{"compound": "a-SiO2 terminated by OH at an areal density of 4.1 nm⁻²", "system": "band of the antisymmetric Si-O stretch of O bonded to two Si (one mode per cell) at the reacting site after the step O-H* + SiCl4 → O-SiCl3* + HCl, simulation cell of 1.5 nm²", "method": "rev-vdW-DF2", "remark": "such values missed their lab check in r2SCAN+rVV10; one small patch, and a learned potential made the glass; the product may have lower forms", "harmonic frequency [1/cm]": 1119}